First-principles data

Compound, Space group, Case, Functional, Remark, Result, measured
chalcopyrite silver aluminium diselenide, -, uniaxial [110] strain of +1.6%, r2SCAN0, -, threshold energy for strong absorption (10 per micrometer) 4.522 eV; power reflection coefficient at 589 nm 16.39 %; real refractive index (589 nm) 2.360; imaginary part of the refractive index at 589 nm 0.000; real refractive index (193 nm) 2.695; imaginary part of the refractive index at 193 nm 1.303, "unstrained AgAlSe2 (chalcopyrite, I-42d): refractive index = 2.47"
Cu2RuO2F4, C2/m, -, HSE06, -, threshold energy for strong absorption (10 per micrometer) 1.526 eV; power reflection coefficient at 589 nm 51.50 %; real refractive index (589 nm) 3.353; imaginary part of the refractive index at 589 nm 2.951; real refractive index (193 nm) 1.432; imaginary part of the refractive index at 193 nm 0.388, -
Ca2OsBiO6, R-3, -1% biaxial strain in the (0001) plane, HSE06, -, threshold energy for strong absorption (10 per micrometer) 2.607 eV; power reflection coefficient at 589 nm 20.46 %; real refractive index (589 nm) 2.651; imaginary part of the refractive index at 589 nm 0.057; real refractive index (193 nm) 2.271; imaginary part of the refractive index at 193 nm 0.981, -
ordered Sc0.25Al0.75N, P-43m, -, TASK, -, threshold energy for strong absorption (10 per micrometer) 5.342 eV; power reflection coefficient at 589 nm 12.98 %; real refractive index (589 nm) 2.126; imaginary part of the refractive index at 589 nm 0.000; real refractive index (193 nm) 2.708; imaginary part of the refractive index at 193 nm 1.236, -
scandium sesquiselenide, Pnma, -, PBE0-1/3, -, threshold energy for strong absorption (10 per micrometer) 2.951 eV; power reflection coefficient at 589 nm 27.40 %; real refractive index (589 nm) 3.197; imaginary part of the refractive index at 589 nm 0.001; real refractive index (193 nm) 2.257; imaginary part of the refractive index at 193 nm 2.477, -
Cd4CaBaAs4, Cmmm, -, r2SCAN, -, threshold energy for strong absorption (10 per micrometer) 1.540 eV; power reflection coefficient at 589 nm 43.62 %; real refractive index (589 nm) 4.296; imaginary part of the refractive index at 589 nm 1.559; real refractive index (193 nm) 0.963; imaginary part of the refractive index at 193 nm 2.076, -
MoLa2O6, I-42m, -, PBEsol, -, threshold energy for strong absorption (10 per micrometer) 4.067 eV; power reflection coefficient at 589 nm 15.38 %; real refractive index (589 nm) 2.291; imaginary part of the refractive index at 589 nm 0.000; real refractive index (193 nm) 2.005; imaginary part of the refractive index at 193 nm 1.332, -
Pb5Zn3Se4Te4, Cm, with the lattice vectors of Zn3Hg5Se4Te4, r2SCAN, -, threshold energy for strong absorption (10 per micrometer) 1.307 eV; power reflection coefficient at 589 nm 41.68 %; real refractive index (589 nm) 4.197; imaginary part of the refractive index at 589 nm 1.333; real refractive index (193 nm) 1.313; imaginary part of the refractive index at 193 nm 1.949, -
HfOI2, R3m, -, rev-vdW-DF2, -, threshold energy for strong absorption (10 per micrometer) 2.570 eV; power reflection coefficient at 589 nm 28.28 %; real refractive index (589 nm) 3.266; imaginary part of the refractive index at 589 nm 0.133; real refractive index (193 nm) 1.840; imaginary part of the refractive index at 193 nm 1.641, -
Bi2SrO6, P-31m, -, PBEsol, -, threshold energy for strong absorption (10 per micrometer) 2.461 eV; power reflection coefficient at 589 nm 20.08 %; real refractive index (589 nm) 2.593; real refractive index (193 nm) 2.342; imaginary part of the refractive index at 193 nm 0.670, -
TlAgMnSnCl6, R3, on the lattice of TlAgMnSnBr6, r2SCAN, doubtful: the result may have an error that comes from the set-up or the analysis, threshold energy for strong absorption (10 per micrometer) 3.791 eV, -
ordered Cd0.8Zn0.2S, I-4m2, -, rSCAN, -, threshold energy for strong absorption (10 per micrometer) 3.161 eV; power reflection coefficient at 589 nm 19.37 %; real refractive index (589 nm) 2.537; real refractive index (193 nm) 2.366; imaginary part of the refractive index at 193 nm 1.735, -
Ti2SiGeO8, I-4m2, -, ωB97X, -, threshold energy for strong absorption (10 per micrometer) 9.824 eV; power reflection coefficient at 589 nm 8.595 %; real refractive index (589 nm) 1.829; imaginary part of the refractive index at 589 nm 0.000; real refractive index (193 nm) 1.990; imaginary part of the refractive index at 193 nm 0.000, -
magnesium diarsenate, C2/m, with the lattice vectors of Mg2Ta2O7, r2SCAN, -, threshold energy for strong absorption (10 per micrometer) 4.567 eV; power reflection coefficient at 589 nm 8.100 %; real refractive index (589 nm) 1.796; imaginary part of the refractive index at 589 nm 0.000; real refractive index (193 nm) 1.817; imaginary part of the refractive index at 193 nm 0.414, -
LiAg2Cl3, Cmcm, -, revTPSS, -, threshold energy for strong absorption (10 per micrometer) 3.576 eV; power reflection coefficient at 589 nm 14.21 %; real refractive index (589 nm) 2.210; imaginary part of the refractive index at 589 nm 0.000; real refractive index (193 nm) 2.027; imaginary part of the refractive index at 193 nm 0.834, -
α-PbO2-type tin(IV) oxide, Pbcn, uniaxial [001] strain of +2.4%, PBEsol, -, threshold energy for strong absorption (10 per micrometer) 3.309 eV; power reflection coefficient at 589 nm 15.51 %; real refractive index (589 nm) 2.280; imaginary part of the refractive index at 589 nm 0.189; real refractive index (193 nm) 2.260; imaginary part of the refractive index at 193 nm 0.798, "unstrained SnO2 (rutile, P42/mnm): refractive index = 2.006"
CuCNO, P63mc, -, TPSSh, -, threshold energy for strong absorption (10 per micrometer) 4.160 eV; power reflection coefficient at 589 nm 11.39 %; real refractive index (589 nm) 2.019; imaginary part of the refractive index at 589 nm 0.000; real refractive index (193 nm) 2.099; imaginary part of the refractive index at 193 nm 0.811, -
POCl3, Pmn21, external pressure of 1.5 GPa, evGW@r2SCAN, -, threshold energy for strong absorption (10 per micrometer) 9.464 eV; power reflection coefficient at 589 nm 4.864 %; real refractive index (589 nm) 1.566; imaginary part of the refractive index at 589 nm 0.000; real refractive index (193 nm) 1.669; imaginary part of the refractive index at 193 nm 0.000, -
Y6ScInN8, P2/m, -, SOGGA11-X, -, threshold energy for strong absorption (10 per micrometer) 3.802 eV; power reflection coefficient at 589 nm 19.33 %; real refractive index (589 nm) 2.569; imaginary part of the refractive index at 589 nm 0.000; real refractive index (193 nm) 2.606; imaginary part of the refractive index at 193 nm 1.126, -
barium zirconium oxide, I4/mcm, -, r2SCAN, -, threshold energy for strong absorption (10 per micrometer) 4.606 eV; power reflection coefficient at 589 nm 13.62 %; real refractive index (589 nm) 2.170; imaginary part of the refractive index at 589 nm 0.000; real refractive index (193 nm) 2.627; imaginary part of the refractive index at 193 nm 0.974, -
InB4N5, Imm2, -, r2SCAN, -, threshold energy for strong absorption (10 per micrometer) 4.490 eV; power reflection coefficient at 589 nm 16.11 %; real refractive index (589 nm) 2.341; imaginary part of the refractive index at 589 nm 0.000; real refractive index (193 nm) 2.517; imaginary part of the refractive index at 193 nm 0.387, -
TiMgSi2O7, C2, -, r2SCAN, -, threshold energy for strong absorption (10 per micrometer) 3.921 eV; power reflection coefficient at 589 nm 10.52 %; real refractive index (589 nm) 1.960; imaginary part of the refractive index at 589 nm 0.000; real refractive index (193 nm) 2.053; imaginary part of the refractive index at 193 nm 0.555, -
HfO2, Pa-3, -, MVS, -, threshold energy for strong absorption (10 per micrometer) 5.704 eV; power reflection coefficient at 589 nm 13.48 %; real refractive index (589 nm) 2.161; imaginary part of the refractive index at 589 nm 0.000; real refractive index (193 nm) 3.200; imaginary part of the refractive index at 193 nm 1.206, HfO2 (phase not stated): refractive index = 1.95 (infrared)
Pb2Zn2SSe2Te, Amm2, -, PBEsol, -, threshold energy for strong absorption (10 per micrometer) 1.508 eV; power reflection coefficient at 589 nm 38.94 %; real refractive index (589 nm) 3.662; imaginary part of the refractive index at 589 nm 1.502; real refractive index (193 nm) 1.437; imaginary part of the refractive index at 193 nm 1.798, -
barium metasilicate, P212121, "+2.4% (001) biaxial strain, out-of-plane dimension fixed", PBEsol, -, threshold energy for strong absorption (10 per micrometer) 5.831 eV; power reflection coefficient at 589 nm 8.181 %; real refractive index (589 nm) 1.801; imaginary part of the refractive index at 589 nm 0.000; real refractive index (193 nm) 2.335; imaginary part of the refractive index at 193 nm 0.443, unstrained BaSiO3 (P212121): refractive index = 1.67
beta-GaSe, P63/mmc, -0.5% uniaxial strain along [0001], TASK, -, threshold energy for strong absorption (10 per micrometer) 3.852 eV; power reflection coefficient at 589 nm 19.99 %; real refractive index (589 nm) 2.617; imaginary part of the refractive index at 589 nm 0.000; real refractive index (193 nm) 1.835; imaginary part of the refractive index at 193 nm 1.870, "unstrained GaSe (phase not stated): refractive index = 3 (at 514 nm, coarsely rounded value)"
CO2, Cmce, -, HSE06+D3(BJ), -, threshold energy for strong absorption (10 per micrometer) 9.735 eV; power reflection coefficient at 589 nm 3.885 %; real refractive index (589 nm) 1.491; imaginary part of the refractive index at 589 nm 0.000; real refractive index (193 nm) 1.619; imaginary part of the refractive index at 193 nm 0.000, "CO2 (solid, Pa-3): refractive index = 1.41 (at 589 nm)"
GaB4N3P2, R3m, -, GW (G₀W₀@HSE06), -, threshold energy for strong absorption (10 per micrometer) 5.263 eV; power reflection coefficient at 589 nm 18.61 %; real refractive index (589 nm) 2.517; imaginary part of the refractive index at 589 nm 0.000; real refractive index (193 nm) 3.478; imaginary part of the refractive index at 193 nm 0.783, -
NiN4H6O4, C2/m, external pressure of 4 GPa, GAM, -, threshold energy for strong absorption (10 per micrometer) 2.252 eV; power reflection coefficient at 589 nm 20.69 %; real refractive index (589 nm) 2.631; imaginary part of the refractive index at 589 nm 0.292; real refractive index (193 nm) 1.365; imaginary part of the refractive index at 193 nm 0.052, -
MgHgGe2P4, I-4, -1.2% uniaxial strain along [001], LAK, -, threshold energy for strong absorption (10 per micrometer) 2.462 eV; power reflection coefficient at 589 nm 33.04 %; real refractive index (589 nm) 3.699; imaginary part of the refractive index at 589 nm 0.131; real refractive index (193 nm) 1.749; imaginary part of the refractive index at 193 nm 2.386, -
InAlLa2O6, R-3, with the lattice vectors of La2ScAlO6, PBEsol, -, threshold energy for strong absorption (10 per micrometer) 4.900 eV; power reflection coefficient at 589 nm 15.12 %; real refractive index (589 nm) 2.272; imaginary part of the refractive index at 589 nm 0.000; real refractive index (193 nm) 2.479; imaginary part of the refractive index at 193 nm 0.948, -
BiIn2LaSe4, P2/m, biaxially strained by +2.4% in the (010) plane, r2SCAN, -, threshold energy for strong absorption (10 per micrometer) 1.653 eV; power reflection coefficient at 589 nm 43.79 %; real refractive index (193 nm) 0.831; imaginary part of the refractive index at 193 nm 1.810, -